Simulation summary

| compound | symmetry | system | method | theoretical widest gap in the density of states around E_F [eV] | theoretical energy separation between the highest filled and lowest empty states [eV] |
|---|---|---|---|---|---|
| Ba3In2As4 (barium indium arsenide) | C2/m, no. 12 | - | DFT (r2SCAN) | 0.285 | 0.285 |
| CaPb2O2Cl2 | - | 2D form | HSEsol | 4.107 | 4.107 |